- ruthenium silicide (RuSi2) in Fm-3m, no. 225, on the lattice of CoSi2: DFT (PBE) DOS within ~0.2 eV of E_F 0.606 states/eV per atom, average Fermi velocity 6.407 10⁵ m/s
- TaReS3Te in P3m1, no. 156: PBE+D3(BJ) DOS within ~0.2 eV of E_F 0.950 states/eV per atom
- TaNb3C2N2 in R-3m: DFT (PBE) DOS within ~0.2 eV of E_F 0.411 states/eV per atom
- HfZrTiN3 in P3m1, +1% biaxial strain in the (0001) plane, other dimensions held: DFT (PBE) DOS within ~0.2 eV of E_F 0.351 states/eV per atom
- Ru3SiGe4 in P3m1, no. 156, -0.75% biaxial strain in the (0001) plane: SCAN DOS within ~0.2 eV of E_F 0.687 states/eV per atom
- yttrium trialuminide in Fm-3m, no. 225: PW91 DOS within ~0.2 eV of E_F 0.596 states/eV per atom
- cobalt tin sulfide (CoSnS3) in R3c, no. 161, no spin: DFT-LDA DOS within ~0.2 eV of E_F 0.538 states/eV per atom
- MnIrGa2 in P4/mmm: DFT (PBEsol) DOS within ~0.2 eV of E_F 0.387 states/eV per atom, average Fermi velocity 5.626 10⁵ m/s, near-E_F spin polarization -12.64 %, largest on-site spin moment 2.393 μB
- Ti2Mo2CN in Imm2, no. 44, -1.6% biaxial strain in the (100) plane: DFT (PBEsol) DOS within ~0.2 eV of E_F 0.760 states/eV per atom, E(ε) − E(0) 10.64 meV/atom, direction-averaged in-plane stress σ_ip (positive for tension) -8.791 GPa
- PtNi3Ge4 in Pm, +0.75% biaxial strain in the (100) plane: DFT (PBE) DOS within ~0.2 eV of E_F 0.331 states/eV per atom
- Pb2Sn2Se3Te3 in Cm, no. 8: rVV10 DOS within ~0.2 eV of E_F 0.459 states/eV per atom
- intermetallic Ru2Ir in C2/c, no. 15: DFT-LDA DOS within ~0.2 eV of E_F 0.763 states/eV per atom
- Ti3MoSi3Ge in Pm, no. 6, +2% biaxial strain in the (001) plane: DFT (PBEsol) DOS within ~0.2 eV of E_F 0.608 states/eV per atom, E(ε) − E(0) 5.962 meV/atom, direction-averaged in-plane stress σ_ip (positive for tension) 3.552 GPa
- iron tin germanide (Fe3SnGe) in R3m, no. 160, -2.25% biaxial strain in the (0001) plane: optB86b-vdW DOS within ~0.2 eV of E_F 0.679 states/eV per atom, near-E_F spin polarization -0.20 %, largest on-site spin moment 2.003 μB
- Mn2Co4GaSi in R-3m: DFT (PBE) DOS within ~0.2 eV of E_F 0.372 states/eV per atom, near-E_F spin polarization 95.18 %, largest on-site spin moment 2.776 μB
- Sn2AsI in R-3m, no. 166: DFT (PBE) (remark: doubtful) DOS within ~0.2 eV of E_F 0.125 states/eV per atom
- zirconium tantalum tungsten carbide (ZrTa3WC5) in Cm, no. 8: DFT (PBEsol) DOS within ~0.2 eV of E_F 0.326 states/eV per atom
- Ni3Ag3In2 in Pm: DFT (PBEsol) DOS within ~0.2 eV of E_F 0.522 states/eV per atom
- tantalum vanadium gallium germanide (Ta3V3GaGe) in R3, no. 146, -0.75% biaxial strain in the (10-10) plane: DFT (PBEsol) DOS within ~0.2 eV of E_F 1.438 states/eV per atom, E(ε) − E(0) 0.765 meV/atom, direction-averaged in-plane stress σ_ip (positive for tension) -1.639 GPa
- intermetallic Ni3Pd in P63/mmc, no. 194: SCAN DOS within ~0.2 eV of E_F 0.769 states/eV per atom, near-E_F spin polarization -63.83 %, largest on-site spin moment 0.952 μB
- MnP-type platinum monogermanide in Pnma, no. 62, +2.25% shear strain between [001] and [010]: DFT (PBE) DOS within ~0.2 eV of E_F 0.248 states/eV per atom
- intermetallic Co3Ag3Sn2 in Pmm2, no. 25, -1% biaxial strain in the (100) plane: DFT (PBE) DOS within ~0.2 eV of E_F 1.051 states/eV per atom, near-E_F spin polarization -63.55 %, E(ε) − E(0) 1.152 meV/atom, direction-averaged in-plane stress σ_ip (positive for tension) -1.021 GPa
- Cu2PbSnS5 in P3m1, at 2 GPa: rev-vdW-DF2 DOS within ~0.2 eV of E_F 0.660 states/eV per atom
- GeSi3C4 in Pmm2, no. 25, at 4 GPa: r2SCAN+rVV10 DOS within ~0.2 eV of E_F 0.177 states/eV per atom